* alpha-magnesium pyrovanadate (P2₁/c), n-type conduction: HSE06+SOC (remark: The electrons are so heavy that they may hop rather than move in bands, which the calculation assumes) highest power factor over relaxation time (300 K) 3.5 ×10¹⁰ W/(m K² s), highest power factor over relaxation time (600 K) 3.7 ×10¹⁰ W/(m K² s), highest power factor over relaxation time (900 K) 3.6 ×10¹⁰ W/(m K² s)
* Ca₂BaTe₃ (P3̄m1), hole transport: r2SCAN+SOC highest power factor over relaxation time (900 K) 22 ×10¹⁰ W/(m K² s)
* Mg4V2O9 (P-3c1), electrons: HSE06+SOC (remark: The electrons are so heavy that they may hop rather than move in bands, which the calculation assumes) highest power factor over relaxation time (300 K) 18 ×10¹⁰ W/(m K² s), highest power factor over relaxation time (600 K) 21 ×10¹⁰ W/(m K² s), highest power factor over relaxation time (900 K) 21 ×10¹⁰ W/(m K² s)
* lanthanum scandate (LaScO₃) (R3̄c), n-type conduction: HSE06+SOC highest power factor over relaxation time (with a coefficient of at least 100 microvolt per K, 300 K) 4.3 ×10¹⁰ W/(m K² s)